DFT results

SrRu2Ge2 (Fddd) | rMS-RPBEl (remark: doubtful: it includes the strain energy of another functional's geometry) | formation energy: -0.48 eV/atom
SrSiO<sub>3</sub> (R-3m, No. 166) | revTPSS (remark: doubtful: it includes the strain energy of another functional's geometry) | formation energy: -2.91 eV/atom; vs expt.: SrSiO3 (C2/c): formation enthalpy -1633.9 kJ/mol (298 K)
MgLaYAl (F-43m) | HSE06 (remark: doubtful: it includes the strain energy of another functional's geometry) | formation energy: -0.36 eV/atom
La5AgZn4 (P4/mmm) | LDA (remark: doubtful: it includes the strain energy of another functional's geometry) | formation energy: -0.25 eV/atom